Calculated properties

Within GGA-PBEsol, MnNi5 (space group P-62m) is found to have a DOS near E_F (about ±0.2 eV) of 1.432 states/eV per atom, a spin polarization near E_F of -26.30 %, a G_VRH of 89.76 GPa, a Young's modulus E in the Hill approximation of 234.3 GPa, an elastic modulus C11 of 322.7 GPa and an elastic modulus C12 of 142.2 GPa.

Within HISS, the (111) face of PdIn2 (space group Fm-3m) (film thickness 18.3 Å) (remark: doubtful) is found to have a DOS near E_F (about ±0.2 eV) of 0.346 states/eV per atom.